With r2SCAN+rVV10, we obtain for a single Pd adatom on the Au(100) surface (remark: this method missed its lab check on barriers) an activation energy for adatom hopping along the easiest direction of 0.948 eV and an Ea (exchange mechanism, adatom with surface atom) of 0.369 eV.
With rev-vdW-DF2, we obtain for one adsorbed N atom on the bare (110) surface of RuAl (remark: the same calculation in r2SCAN+rVV10 missed its lab check on barriers) an activation energy for adatom hopping along the easiest direction of 1.183 eV.
Calculations on a single Rh adatom on the Pt(100) surface with DFT (PBEsol) (remark: the same calculation in r2SCAN+rVV10 missed its lab check on barriers; functionals disagree on its spin) yield an activation energy for adatom hopping along the easiest direction of 1.232 eV and an Ea (exchange mechanism, adatom with surface atom) of 0.499 eV.
With r2SCAN+rVV10, we obtain for a single Bi adatom on the W(211) surface (remark: this method missed its lab check on barriers; the program warned about an electronic state; the slab's magnetism may be an artefact) an activation energy for adatom hopping along the easiest direction of 0.355 eV and a second-lowest directional hopping barrier for surface diffusion of 1.326 eV.
With RPBE, we obtain for one Al atom adsorbed on the Ag(111) slab with an applied equibiaxial tensile strain of 3% (remark: not checked against measurements) an activation energy for adatom hopping along the easiest direction of 0.006 eV and an Ea (exchange mechanism, adatom with surface atom) of 0.223 eV.
Calculations on one adsorbed Mn atom on the bare (100) surface of TaC with r2SCAN+rVV10 (remark: this method missed its lab check on barriers) yield an activation energy for adatom hopping along the easiest direction of 0.183 eV.
With r2SCAN+rVV10, we obtain for a single Co adatom on bare rutile TiO2(110) (remark: this method missed its lab check on barriers; the adatom is metastable, as it's lower once it enters or rearranges the surface; may depend on the cell and k-mesh; depends on the slab's thickness) an activation energy for adatom hopping along the easiest direction of 0.597 eV and a second-lowest directional hopping barrier for surface diffusion of 1.320 eV.
Calculations on the Co monomer on Al(111) with a quarter of the first-layer atoms replaced by Bi with DFT (PBEsol) (remark: not checked against measurements; the adatom is metastable, as it's lower once it enters or rearranges the surface; the adatom is partly embedded, or the surface buckles under it; the added element's arrangement is assumed) yield an activation energy for adatom hopping along the easiest direction of 0.591 eV and an Ea (exchange mechanism, adatom with surface atom) of 0.135 eV.
With RPBE, we obtain for a single Ge adatom on Fe(100) (remark: the same calculation in r2SCAN+rVV10 missed its lab check on barriers) an activation energy for adatom hopping along the easiest direction of 0.906 eV and an Ea (exchange mechanism, adatom with surface atom) of 0.827 eV.
With RPBE, we obtain for a single Au adatom on the Rh(110) surface (remark: the same calculation in r2SCAN+rVV10 missed its lab check on barriers) an activation energy for adatom hopping along the easiest direction of 0.440 eV, a second-lowest directional hopping barrier for surface diffusion of 0.771 eV and an Ea (exchange mechanism, adatom with surface atom) of 0.948 eV.
With RPBE, we obtain for a single F adatom on the Mo(211) surface (remark: the same calculation in r2SCAN+rVV10 missed its lab check on barriers) an activation energy for adatom hopping along the easiest direction of 0.284 eV and a second-lowest directional hopping barrier for surface diffusion of 1.118 eV.
Calculations on a single Ru adatom on monolayer h-BN under 1.5% of biaxial tension with DFT (PBEsol) (remark: the same calculation in r2SCAN+rVV10 missed its lab check on barriers) yield an activation energy for adatom hopping along the easiest direction of 0.550 eV.
With DFT (PBEsol), we obtain for a single Mn adatom on single-layer MoS2 with its in-plane lattice constant expanded by 3% in both directions (remark: the same calculation in r2SCAN+rVV10 missed its lab check on barriers; functionals disagree on its spin) an activation energy for adatom hopping along the easiest direction of 0.735 eV.
With rev-vdW-DF2, we obtain for one Zn adatom on Cl/Si(100)-(2×1) with Cl–Si–Si–Cl dimers (remark: the same calculation in r2SCAN+rVV10 missed its lab check on barriers; it may desorb before it hops) an activation energy for adatom hopping along the easiest direction of 0.419 eV.
Calculations on a single F adatom on the Re(0001) surface with RPBE (remark: the same calculation in r2SCAN+rVV10 missed its lab check on barriers) yield an activation energy for adatom hopping along the easiest direction of 0.149 eV.
With HSE06//r2SCAN+rVV10, we obtain for an isolated Mn atom on a single MoTe2 layer (remark: the same calculation in r2SCAN+rVV10 missed its lab check on barriers; assumes that the spin changes freely along the path) an activation energy for adatom hopping along the easiest direction of 0.286 eV.